* the reaction Ni(CH2CHCH2)(Cp)* → Ni(CH2CHCH)(Cp)* + H* on Ni/Si-terminated NiSi(111) precovered with 5.2 Cl per nm², 1.16 nm² cell: harmonic transition-state theory on optB88-vdW//rev-vdW-DF2 (remark: the same calculation in rev-vdW-DF2 missed its lab check on clean surfaces' barriers; the layer rearranges into a higher form than its reference, and a lower one may exist; the search may have missed a lower arrangement of the layer; the barrier may be too low, as DFT didn't follow the whole path; any barrier to entering the layer is left out; may be too fast, as any rise to the separated fragments isn't counted) base-10 logarithm of the reaction probability per incident gas molecule at 300 °C, if not blocked by the layer -3.8